DFT results

## amorphous In2O3, reaction In-O + H2 → In-H + H-O of one molecule with one In-O bond, at one 2.05 Å bond picked for a low product, with the attacked In bonded to 5 O, and the leaving O to 3 In at angles of 100° and 141° to the bond, with the molecule beside it, before it reacts
r²SCAN+rVV10 results
remark: a learned potential made the glass
r(In_attacked–O_leaving): 2.08 Å
distance between the attacked In and the attacking H of the molecule: 2.55 Å
interatomic distance between the reacting molecule's attacking H and the migrating H: 0.75 Å
distance d(O–H) between the leaving and transferred atoms: 1.97 Å